Simulation summary

r2SCAN meta-GGA gives SrHf2O5 (P21) a ΔE_f of -3.67 eV per atom. r2SCAN+U predicts that monoclinic NiMgLa2O5 (P21/m) has a ΔE_f of -3.01 eV per atom. r2SCAN meta-GGA gives trigonal GaCr6MgLiC3 (P312) a ΔE_f of 0.06 eV per atom. r2SCAN meta-GGA predicts that Fe3TiN4 (I-42m) has a ΔE_f of -0.54 eV per atom. r2SCAN meta-GGA predicts that orthorhombic MoSc4N4 (Cmcm) has a ΔE_f of -1.87 eV per atom. r2SCAN+U+rVV10 gives MnSnVO6 (Pbcn) a ΔE_f of -2.11 eV per atom. r2SCAN meta-GGA predicts that triclinic Lu3O4 (P-1) has a ΔE_f of -3.62 eV per atom. r2SCAN meta-GGA predicts that cubic InGe (Fm-3m) has a ΔE_f of 0.21 eV per atom. r2SCAN+U+rVV10 predicts that CrTiF8 (C2/c) has a ΔE_f of -3.08 eV per atom. r2SCAN meta-GGA gives ZnPtO2 (R-3m) a ΔE_f of -0.93 eV per atom. r2SCAN+rVV10 gives trigonal Zn2OS (P3) a ΔE_f of -1.26 eV per atom. r2SCAN meta-GGA predicts that monoclinic ZrGa2O5 (C2/m) has a ΔE_f of -2.58 eV per atom. r2SCAN meta-GGA predicts that tetragonal Sn2GaCr2V3 (I4/m) has a ΔE_f of -0.05 eV per atom. r2SCAN meta-GGA gives tetragonal Zr4BaSi2 (P42/mnm) a ΔE_f of -0.32 eV per atom. r2SCAN meta-GGA gives trigonal VCr6MnTe12 (P312) a ΔE_f of -0.49 eV per atom. r2SCAN meta-GGA gives orthorhombic TaTiAlO6 (Pnc2) a ΔE_f of -3.23 eV per atom. r2SCAN meta-GGA gives cubic WV (Pm-3m) a ΔE_f of -0.08 eV per atom. r2SCAN+U predicts that orthorhombic V3Al2SiO8 (Amm2) has a ΔE_f of -2.78 eV per atom. r2SCAN meta-GGA predicts that trigonal Bi4Sn2Cu2Sr (P3m1) has a ΔE_f of -0.03 eV per atom. r2SCAN+rVV10 gives Sn2GeO6 (Pnnm) a ΔE_f of -1.89 eV per atom. r2SCAN meta-GGA predicts that monoclinic Ga2Sr2Te5 (Cc) has a ΔE_f of -1.11 eV per atom. r2SCAN+U+rVV10 predicts that orthorhombic SeF4 (P212121) (spin polarisation off) has a ΔE_f of -1.81 eV per atom. r2SCAN meta-GGA gives cubic CoV3 (Fm-3m) a ΔE_f of -0.07 eV per atom. r2SCAN meta-GGA predicts that cubic AlB (Im-3) has a ΔE_f of 0.31 eV per atom.